Task: estimate the r²SCAN ΔSCF on r²SCAN+rVV10 geometries result for an O atom (in C4H10O2Sb; bonded to C and Sb; one of 2 alike) of the adsorbed product of the step Si-H* + Sb(OEt)3 → Si-Sb(OEt)2* + EtOH on Si(100)-(2×1) with two H atoms per dimer, one at each end (surface coverage 0.85 nm⁻²) (remark: not checked against measurements; the product may have lower forms; less sure, as electrons probably drifted into a level that the hole pulls down).
Answer: core-level O 1s binding-energy shift (relative to O bonded to C and Sb in gaseous Sb(OEt)3) -1.28 eV and final-state (screening) part of the O 1s shift (relative to O bonded to C and Sb in gaseous Sb(OEt)3) -1.56 eV

Task: estimate the PBEsol ΔSCF on HSE06+D3(BJ) geometries result for an O atom (bonded to 2 Al at 1.70 to 1.71 Å with an angle of 111°; 0.0 Å from the defect's centre; 1.6 Å into the amorphous Al2O3 from the interface) at an O dangling bond (backed by two Al) (charge -1; 1.6 Å into the amorphous Al2O3 from the interface) in a stack of a-Al$_{2}$O$_{3}$ on monolayer MoS$_{2}$ (remark: atoms' shifts narrowly missed their lab check; one small model of the interface).
Answer: O 1s CLS vs. the same atom with the defect absent -4.03 eV, initial-state contribution to the O 1s core-level shift relative to the same atom without the defect -3.33 eV and core-hole screening contribution to the O 1s shift with respect to the same atom in the absence of the defect -0.70 eV

Q: What does r²SCAN ΔSCF on HSE06 geometries give for an O atom (bonded to 1 Si at 1.62 Å, 1 Hf at 2.14 Å and 1 Zr at 2.22 Å; 2.6 Å from the defect's centre; at the interface) at an O vacancy with added N (charge -1; 0.3 Å into the orthorhombic Hf0.5Zr0.5O2 from the interface) in a stack of orthorhombic Hf0.5Zr0.5O2(100) on amorphous SiO2 (remark: atoms' shifts narrowly missed their lab check; one small model of the interface; the alloy is an ordered stand-in)?
A: The O 1s CLS vs. the same atom with the defect absent is -0.33 eV.

Q: What does HSE06 ΔSCF on r²SCAN+rVV10 geometries give for an O atom (in C2H5O; bonded to C, and to Sn of the surface; accepting 2 H bonds from O) of the adsorbed product of the step OH* + EtOH → OEt* + H2O on hydroxylated rutile-phase SnO$_{2}$(110) with 4.7 on-top OH and 4.7 bridging OH per square nanometre (surface coverage 0.78 nm⁻²) (remark: not checked against measurements; the product may have lower forms)?
A: The ΔE$_{B}$(O 1s) relative to O bonded to H and C in gas-phase EtOH is -2.57 eV.